{"formula": "BiTaAs2O10", "sg": "No. 6", "xc": "PBE", "average of the 2 shortest interatomic distances from the As site [Å]": 1.779}